Computed values

r2SCAN+SOC predicts that LaZnInSe3 [P2_1/m] has a valence-band spin splitting of 0.00 meV, a valence-band spin-splitting constant of 0.00 eV Å, a conduction-band spin splitting Δc of 0.00 meV and a conduction-band spin-splitting coefficient α of 0.00 eV Å.
r2SCAN+SOC predicts that KCuPdSe5 [P2_1/m] has a valence-band spin splitting of 0.00 meV, a valence-band spin-splitting constant of 0.00 eV Å, a conduction-band spin splitting Δc of 0.00 meV and a conduction-band spin-splitting coefficient α of 0.00 eV Å.
r2SCAN+SOC gives NbP4S10Cl5 [P-1] a valence-band spin splitting of 0.00 meV, a valence-band spin-splitting constant of 0.00 eV Å, a conduction-band spin splitting Δc of 0.00 meV and a conduction-band spin-splitting coefficient α of 0.00 eV Å.
r2SCAN+SOC gives NaLiSiAs2 [C2/m] a valence-band spin splitting of 0.00 meV, a valence-band spin-splitting constant of 0.00 eV Å, a conduction-band spin splitting Δc of 0.00 meV and a conduction-band spin-splitting coefficient α of 0.00 eV Å.
r2SCAN+SOC predicts that C8H4FNO2 [P2_1/c] has a valence-band spin splitting of 0.00 meV, a valence-band spin-splitting constant of 0.00 eV Å, a conduction-band spin splitting Δc of 0.00 meV and a conduction-band spin-splitting coefficient α of 0.00 eV Å.
r2SCAN+SOC gives Ag2PdPt3S8 [P2/m] a valence-band spin splitting of 0.00 meV, a valence-band spin-splitting constant of 0.00 eV Å, a conduction-band spin splitting Δc of 0.00 meV and a conduction-band spin-splitting coefficient α of 0.00 eV Å.
r2SCAN+SOC predicts that NaTl4In3Br8 [R-3m] has a valence-band spin splitting of 0.00 meV, a valence-band spin-splitting constant of 0.00 eV Å, a conduction-band spin splitting Δc of 0.00 meV and a conduction-band spin-splitting coefficient α of 0.00 eV Å.
r2SCAN+SOC predicts that Ba8As5F [I-4] has a valence-band spin splitting of 0.00 meV and a conduction-band spin splitting Δc of 0.00 meV.